1. AuAg$_{4}$Sn, (010) surface slab, about 9 Å thick, orientation given in the ordered crystal's axes, with gallium in place of the outermost tin: PBEsol+D3 E$_{vac}$ − E$_{F}$ 4.26 eV
2. Rb2NaLaF6 (I4/m): GGA-PBEsol mean atomic volume 18.6 Å³/atom
3. orthorhombic HfCoSi (Pnma, no. 62), $\mathrm{Al_{Co}}$ defect, substitution level 1/8: vdW-DF-cx (remark: doubtful: it includes the strain energy of another functional's geometry) energy of substitution 1.03 eV
4. tetragonal Y$_{5}$PdIn$_{4}$ (P4/mmm, no. 123): r²SCAN mean atomic volume 25.5 Å³/atom
5. wurtzite-stannite Cu$_{2}$CdSnS$_{4}$: PBE0 (remark: doubtful) calculated largest eigenvalue gap in the neighborhood of the Fermi level 1.947 eV [experimental value: Cu2CdSnS4 (stannite, I-42m): band gap 1.29 eV (direct)]
6. hexagonal Ti$_{3}$Ir$_{2}$In$_{3}$ (P$\bar{6}$2m, no. 189): PET-MAD-S 1.6 (machine-learned potential) frequency of the lowest Γ-point optical mode (negative values denote imaginary frequencies) 79.36 cm-1
7. CuIn3 (P21/m), (110) surface, 3.5 Å film: GGA-PBEsol E$_{vac}$ − E$_{F}$ 4.04 eV
8. orthorhombic Rb$_{2}$Pt$_{3}$S$_{4}$ (Fmmm, no. 69), $\mathrm{Bi_{S}}$ defect, substitution level 1/16: AM05 calculated largest eigenvalue gap in the neighborhood of the Fermi level 1.081 eV, calculated HOMO-LUMO energy gap ΔE$_{HL}$ 0.063 eV